DFT results

AM05 gives a (110)-oriented surface of BiNbZr2 [P4/mmm, tetragonal] (film 12.9 angstroms in thickness) an E_vac − EF of 3.71 eV. r2SCAN gives a (100)-oriented surface of AlB2PAs2 [Imm2, orthorhombic] (film 5.3 angstroms in thickness) an E_vac − EF of 5.49 eV. PBEsol gives the (010) surface of NbW2Mo3 [Cmmm] (19.0 Å film) an E_vac − EF of 4.04 eV. r²SCAN+rVV10 gives a (101)-oriented surface of Cu4Ni [I4/mmm, tetragonal] (film 9.9 angstroms in thickness) an E_vac − EF of 4.65 eV.